{"compound": "amorphous SiO2 slab with an areal density of 4.1 OH per nm²", "system": "etch step (*O)3Si(OH) + HF(g) + HF(g) → (*O)3SiF + HF(g) + H2O(g) (HF replacing OH, with a second HF as the proton's relay), at a site where one Si atom starts bonded to O at 1.59, O at 1.61, O at 1.64, O at 1.65 Å, 1.45 nm² cell", "method": "transition-state theory on rev-vdW-DF2//r2SCAN+rVV10", "remark": "r2SCAN+rVV10 missed its lab check on barriers; one patch of a glass that a learned potential made; one site of one small amorphous model; the products lie above the transition state; the surface is metastable, as it has a lower form", "log10 of the unimolecular rate constant in s⁻¹ at 25 °C, adsorbed state to transition state": -8.6, "log10 of the unimolecular rate constant in s⁻¹ at 250 °C, adsorbed state to transition state": 0.2, "log10 of the unimolecular rate constant in s⁻¹ at 600 °C, adsorbed state to transition state": 4.9}